Task: estimate the LDA result for the (010) face of monoclinic HZO (space group P2₁/c) (7.3 Å film).
Answer: calculated energy gap 3.5 eV

Q: What does PBE+D3(BJ) give for monoclinic SnGeS₂Se₂ (space group P2/m)?
A: The compression modulus is 39 GPa.

Q: What does PBE+D3 give for the Zn_Al defect (site 2 of 3) in tetragonal Al₅P₃Sb₂ (space group I4̄m2) (4% Zn) (remark: doubtful)?
A: The net magnetic moment of the simulation cell (spin only) is 0.387 μ_B and the largest on-site spin moment is 0.032 μ_B.

Task: estimate the r2SCAN result for the Cd_Na defect (4-fold site) in orthorhombic sodium chromate (space group Cmcm) (1 in 12).
Answer: net magnetic moment of the simulation cell (spin only) 1 μ_B and largest on-site spin moment 0.549 μ_B